Calculated properties

## ferroelectric orthorhombic HfO<sub>2</sub>, Lu on the Hf site, charge 0, spin 1/2, about C1 symmetry, nucleus: Hf with 7 O at 2.09 to 2.22 Å, 2.12 Å from the atom with the most spin
DFT-HSE06 results
remark: a lower, rearranged state exists; the defect's images may have set the spin's place; the electron may be partly the host's own; the isotropic part lacks core polarization
principal ¹⁷⁷Hf hyperfine value (smallest in size): -14.6 MHz
principal ¹⁷⁷Hf hyperfine value (middle in size): -14.8 MHz
principal ¹⁷⁷Hf hyperfine value (largest in size): -16.1 MHz

## HfZrO4 in Pc, Ta on Hf's site next to interstitial H, polar orthorhombic phase, Hf and Zr in alternate (001) planes, charge -1, spin 1/2, about C1 symmetry, nucleus: Hf with 7 O at 2.09 to 2.33 Å and 1 H at 2.44 Å, 3.43 Å from the atom with the most spin
DFT-HSE06 results
remark: hardly checked against measurements for such a metal; the isotropic part lacks core polarization
principal ¹⁷⁷Hf hyperfine value (smallest in size): 2.04 MHz
principal ¹⁷⁷Hf hyperfine value (middle in size): -2.27 MHz
principal ¹⁷⁷Hf hyperfine value (largest in size): -3.44 MHz